Simulation summary

Compound  Symmetry  Method  Second-order elastic constant C<sub>33</sub> [GPa]  Second-order elastic constant C<sub>44</sub> [GPa]  Isotropic Poisson ratio (VRH)  Speed of sound (longitudinal, polycrystalline) [km s⁻¹]  Speed of sound (shear waves, polycrystal) [km s⁻¹]  Debye temperature from elastic constants [K]
CsBe4Sb3  P4/mmm  r2SCAN meta-GGA  55.02  23.17  0.256  3.745  2.144  247.3